Calculated properties

Task: estimate the r2SCAN result for hexagonal TaV2C2P [P63/mmc, no. 194].
Answer: D_calc 8.41 g/cm3, energy above the convex hull of competing phases 29 meV per atom, cohesive energy of the solid 6.71 eV per atom and total density of states (TDOS) at E_F 0.53 per eV per atom

Q: What does r2SCAN give for hexagonal Fe2CuBe3 [P63/mmc, no. 194]?
A: The D_calc is 5.91 g/cm3, the energy above the convex hull of competing phases is 66 meV per atom, the cohesive energy of the solid is 4.21 eV per atom and the total density of states (TDOS) at E_F is 0.33 per eV per atom.

Task: estimate the r²SCAN+rVV10 result for tetragonal LiAlC [P4/nmm, no. 129].
Answer: D_calc 2.35 g/cm3, energy above the convex hull of competing phases 60 meV per atom and cohesive energy of the solid 4.53 eV per atom

Q: What does PBE give for cubic Eu3BiN [Pm-3m, no. 221]?
A: The D_calc is 8.70 g/cm3, the cohesive energy of the solid is 3.71 eV per atom and the total density of states (TDOS) at E_F is 0.82 per eV per atom.

Task: estimate the r²SCAN+rVV10 result for half-Heusler LiInSn [F-43m].
Answer: D_calc 5.34 g/cm3, energy above the convex hull of competing phases -56 meV per atom and cohesive energy of the solid 2.87 eV per atom

Q: What does r2SCAN give for Sr3V2O8 [R-3m]?
A: The D_calc is 4.48 g/cm3, the energy above the convex hull of competing phases is -90 meV per atom and the cohesive energy of the solid is 6.01 eV per atom.

Q: What does r2SCAN give for tetragonal Fe6Rh2N [I4/mmm, no. 139]?
A: The D_calc is 8.47 g/cm3, the cohesive energy of the solid is 4.92 eV per atom and the total density of states (TDOS) at E_F is 0.442 per eV per atom.

Task: estimate the r2SCAN result for tetragonal CsAgSe [P4/nmm, no. 129].
Answer: D_calc 5.74 g/cm3, energy above the convex hull of competing phases 36 meV per atom and cohesive energy of the solid 2.81 eV per atom

Q: What does r2SCAN give for monoclinic AgCrF5 [C2/c, no. 15]?
A: The D_calc is 4.59 g/cm3 and the cohesive energy of the solid is 3.88 eV per atom.

Q: What does r2SCAN give for triclinic Cs2Sn5S11 [P1, no. 1] (no spin)?
A: The D_calc is 3.66 g/cm3 and the cohesive energy of the solid is 3.45 eV per atom.

Task: estimate the optB86b-vdW result for orthorhombic antimony sulfoiodide [Pnma, no. 62].
Answer: D_calc 4.79 g/cm3 and energy above the convex hull of competing phases 33 meV per atom
When it is measured, the density is 5.33 g/cm³ (308 K, X-ray).

Task: estimate the r2SCAN result for monoclinic NiMnO(SO4) [C2/m, no. 12].
Answer: D_calc 3.65 g/cm3 and cohesive energy of the solid 4.63 eV per atom

Q: What does r2SCAN give for TiFe [Pm-3m]?
A: The D_calc is 6.79 g/cm3, the energy above the convex hull of competing phases is -49 meV per atom, the cohesive energy of the solid is 4.90 eV per atom and the total density of states (TDOS) at E_F is 0.19 per eV per atom.
In experiments on TiFe (Pm-3m), the density is 6.5 g/cm³ (298 K, as-cast).

Task: estimate the r²SCAN+rVV10 result for tetragonal AuIn3Sb2Te2 [P-4m2, no. 115].
Answer: D_calc 6.39 g/cm3, energy above the convex hull of competing phases 71 meV per atom, cohesive energy of the solid 3.01 eV per atom and total density of states (TDOS) at E_F 0.00 per eV per atom

Task: estimate the PBE result for Cs2PtBi2 [Cmmm].
Answer: D_calc 6.88 g/cm3, energy above the convex hull of competing phases 38 meV per atom, cohesive energy of the solid 2.75 eV per atom and total density of states (TDOS) at E_F 1.00 per eV per atom

Task: estimate the PBE+U result for wurtzite manganese(II) oxide.
Answer: D_calc 4.22 g/cm3
When MnO (Fm-3m) is measured, the density is 5.44 g/cm³ (given as specific gravity).